Calculated properties

the reaction SiH3Cl* → SiH3* + Cl* on Si/Ti-terminated Ti5Si3(0001); RPBE//rev-vdW-DF2 (remark: its magnetic state may differ from rev-vdW-DF2's; the program warned about an electronic state; an earlier saddle may be higher; it probably has a faster way to split; no saddle, and the path may rise further); energy of the proposed path's top above the adsorbed reactant: 0.03 eV; energy of the proposed path's top relative to the gas-phase reactant: -1.68 eV
low-density amorphous structure of InGaZnO<sub>4</sub> at 5.53 grams per cubic centimetre, O atom (bonded to 1 In, 1 Ga and 1 Zn; 3.36 Å from the defect) at interstitial H (charge -1; as a hydroxyl; nearest metals Zn at 2.6 Å, In at 2.8 Å, Ga at 2.9 Å, Ga at 2.9 Å and In at 3.1 Å); HSE06 on r²SCAN geometries (remark: such values missed their lab check; a learned potential made the glass; it may ionize in a larger cell; metals trap two of the electrons, and in HSE06 such forms are almost never as stable as charge +1); quadrupole coupling C_Q of ¹⁷O: 5.98 MHz
gaseous TiHF⁺, cation of: fluorohydridotitanium; ωB97M-V//ωB97X-D3(BJ); ground-state spin multiplicity: 2
gas-phase dissociation Ta(OMe)⁺ → Ta⁺ + OCH3; ωB97M-V//ωB97X-D3(BJ) (remark: not checked against measurements; a ground state's spin is unsure; an atom's spin-orbit lowering may be too small); dissociation energy at 0 K: 5.28 eV
dissociation of OsF<sub>5</sub> into OsF<sub>4</sub> and F in the gas phase; r²SCAN-D4//ωB97X-D3(BJ) (remark: not checked against measurements; a ground state's spin is unsure); bond dissociation energy at 0 K: 3.50 eV
tetragonal LaSi<sub>2</sub> (I4<sub>1</sub>/amd, no. 141), vacant La site; PBEsol + transition-state theory with r²SCAN vibrations (remark: the same calculation in r2SCAN missed its lab check on diffusion in compounds; a lower path may exist); log10 of the defect's own diffusion coefficient in cm²/s at 300 °C (in the basal plane): -29.8
surface reaction CH<sub>2</sub>C(ads) → CH<sub>2</sub>(ads) + C(ads) on Si-terminated IrSi(011) (lattice constants b < a < c); r²SCAN+rVV10//rev-vdW-DF2 (remark: not checked against measurements); reaction energy (each species adsorbed separately): 0.81 eV
a-Al<sub>2</sub>O<sub>3</sub> (7.2 OH/nm²), reaction O-H* + AlMe2(OiPr) → O-AlMe2* + iPrOH (AlMe2(OiPr) = isopropoxodimethylaluminium) at a full inhibitor layer of (dimethylamino)trimethylsilane (bound by SiMe3(NMe2) + H* → SiC3H9* + C2H7N; 2.7 per nm²), simulation cell cross-section 1.11 nm²; r²SCAN+rVV10 (remark: one patch of a glass that a learned potential made; the slab has a lower form); Bader charge of the reacting H atom at the transition state: 0.62 e; Bader charge of the reacting Al atom at the transition state: 2.45 e
a-In-Ga-O (cation ratio In:Ga = 2:1), O atom (bonded to 2 In and 1 Ga; 3.77 Å from the defect) at interstitial H (charge +1; as a hydroxyl; nearest metals In at 2.5 Å, In at 2.6 Å, Ga at 2.6 Å, In at 2.6 Å and In at 2.7 Å); HSE06 on r²SCAN geometries (remark: such values missed their lab check; a learned potential made the glass); quadrupole coupling C_Q of ¹⁷O: 6.69 MHz
formation of SiH* and an adsorbed fluorine atom from SiHF* on silicon-terminated C49-type TiSi<sub>2</sub>(021) (Miller indices for a < c < b); harmonic transition-state theory on r²SCAN+rVV10//rev-vdW-DF2 (remark: the same calculation in rev-vdW-DF2 missed its lab check on barriers); log10 of the forward rate constant in s⁻¹ (200 °C): 5.2; log10 of the forward rate constant in s⁻¹ (300 °C): 6.5; log10 of the forward rate constant in s⁻¹ (400 °C): 7.5; log10 of the backward rate constant in s⁻¹ (300 °C, per site at unit coverages): 4.0
amorphous In-Ga-Zn-O (In:Ga:Zn = 1:1:2), Ga atom (neighbours O at 1.78, 1.83, 1.86 and 1.90 Å; nearest metal Ga at 2.78 Å; 2.56 Å from the defect) at interstitial H (charge 0; as H on metal; nearest metals Zn at 1.7 Å, Zn at 2.0 Å, Ga at 2.6 Å, Ga at 3.3 Å and In at 3.3 Å); HSE06 on r²SCAN geometries (remark: a learned potential made the glass; the structure isn't a minimum in HSE06; this method's Ga and In couplings were 30 to 70% too small in two measured radicals; the isotropic part lacks core polarization; this form is never the stable one in HSE06); isotropic ⁶⁹Ga hyperfine coupling: -43.8 MHz; principal ⁶⁹Ga hyperfine value (smallest in size): -42.9 MHz; principal ⁶⁹Ga hyperfine value (middle in size): -43.3 MHz; principal ⁶⁹Ga hyperfine value (largest in size): -45.4 MHz
β-Si<sub>3</sub>N<sub>4</sub>, interstitial H, charge -1, atom: Si with 1 H at 1.59 Å and 4 N at 1.74 to 1.85 Å, 1.6 Å from the defect; DFT-r2SCAN; Bader charge of Si (ground state): 3.08 e; change in the Bader charge of Si (from the perfect crystal): 0.00 e
polar orthorhombic (Pca21) Hf<sub>0.5</sub>Zr<sub>0.5</sub>O<sub>2</sub> with Mg on 3.12% of the cation sites and compensating vacancies on 1.56% of the O sites, film orientation (111), biaxial strain +3%, one Zr<sub>16</sub>Hf<sub>15</sub>MgO<sub>63</sub> SQS, switching path: uniform, via tetragonal; HSE06 on r²SCAN+rVV10 geometries (remark: not checked against measurements; the tetragonal structure is distorted; the reversed state isn't stable); barrier to reach the tetragonal phase: 20.0 meV per formula unit
GaAs (F-43m) with Mg on 3.12% of the Ga sites (6.9×10²⁰ cm⁻³), periodic array of neutral dopants, at the undoped r2SCAN lattice, no spin-orbit coupling; TASK on r²SCAN geometries (remark: not checked against measurements); Fermi level below the valence band edge: 0.221 eV; Fermi level below the conduction band edge: 1.781 eV
dissociation of adsorbed cyclo[CH(CH<sub>3</sub>)CH<sub>2</sub>CH<sub>2</sub>CH<sub>2</sub>CH<sub>2</sub>] into cyclo[C(CH<sub>3</sub>)CH<sub>2</sub>CH<sub>2</sub>CH<sub>2</sub>CH<sub>2</sub>]* and H* on Ir(111); harmonic transition-state theory on rev-vdW-DF2 (remark: this method missed its lab check on barriers); log10 of the forward rate constant in s⁻¹ (200 °C): 4.8; log10 of the forward rate constant in s⁻¹ (300 °C): 6.2; log10 of the forward rate constant in s⁻¹ (400 °C): 7.1; log10 of the backward rate constant in s⁻¹ (300 °C, per site at unit coverages): 6.4; log10 of the reaction probability per collision from the gas (300 °C): -3.6
one Hf atom on free-standing monolayer 1H-MoS2 with two neighbouring S vacancies in the upper face; RPBE on r²SCAN+rVV10 geometries (remark: the same calculation in r2SCAN+rVV10 missed its lab check); binding energy (at its deepest site, against the free atom, positive if bound): 5.92 eV; energy relative to the free atom (at the transition state for passing through): -1.80 eV; energy relative to an adatom on the pristine sheet (at its deepest site): -3.99 eV; energy relative to an adatom on the pristine sheet (at the transition state for passing through): 0.13 eV